First-principles data

r2SCAN predicts that In3BSb4 in Amm2, orthorhombic has a formation energy from the elements of 0.1 eV atom⁻¹.